DFT results

rev-vdW-DF2 gives Se_Hf in free-standing monolayer 1T-HfSe$_2$ (remark: such values missed their lab check) an ε(0/2−) − E$_v$ of 0.95 eV, an E$_c$ − ε(0/2−) of -0.38 eV and a (0/-2) transition level referenced to vacuum of -4.75 eV.

r2SCAN+rVV10//rev-vdW-DF2 gives the reaction SiH2CH3* → SiHCH3* + H* on Si-terminated NbSi2(10-12) (remark: not checked against measurements) a Δ$_r$E for separately adsorbed species of -0.39 eV.

r2SCAN predicts that the 11 O atoms (those within 4 Å of the defect) at an O vacancy (charge +2; the missing O was bonded to 2 In and 2 Zn; nearest metals Zn at 1.8 Å, In at 2.3 Å, Zn at 2.9 Å, In at 2.9 Å and Zn at 3.2 Å) in amorphous In-Ga-Zn-O (In:Ga:Zn = 2:1:2) (remark: not checked against measurements; a learned potential made the glass; without the cell's charged background, about 0.2 eV higher per unit of positive charge) has a mean initial-state ΔE$_B$(O 1s) relative to the same atoms with no defect of 0.07 eV.

r2SCAN-D4//ωB97X-D3(BJ) gives the gas-phase dissociation ZrCl4(PH3) → ZrCl3(PH3) + Cl (remark: not checked against measurements) a dissociation energy at 0 K of 4.72 eV.